Simulation summary

formula  system  functional  d(P–Ga) at the TS (bond formed) [angstrom]  d(H–Sb) at the TS (bond formed) [angstrom]  R(P-H) in the transition-state geometry, bond broken [angstrom]  lower bound on ν_imag at the transition state [cm-1]
clean GaSb (110)  reaction PH3(g) → PH2* + H* (dissociative adsorption; PH2 goes to the Ga atom and H to the Sb atom) at two bonded surface atoms (bare Ga and bare Sb), 1.58 nm² cell  r2SCAN+rVV10  2.47  2.07  1.99  682